We ran rMS-RPBEl on Pb3HgTe4 (space group #123) (P = 8 GPa) and found that its volume per atom is 28.5 Å³/atom.